DFT results

Q: What does optB88-vdW give for a sheet of Bi2Br3Cl3 (remark: doubtful)?
A: The ionization energy is 7.70 eV.